{"compound": "Y-doped antipolar orthorhombic Pbca HfO2 with 6.25% Y on the cation sites and 1.56% charge-compensating O vacancies on the O sites", "system": "epitaxially strained to the (111) plane of the polar phase at +2% biaxial strain, in its own lowest-energy orientation, single Hf30Y2O63 SQS", "method": "r2SCAN+rVV10", "remark": "not checked against measurements", "shortest edge of the pseudocubic cell [Å]": 5.087, "middle edge of the pseudocubic cell [Å]": 5.107, "longest edge of the pseudocubic cell [Å]": 5.265}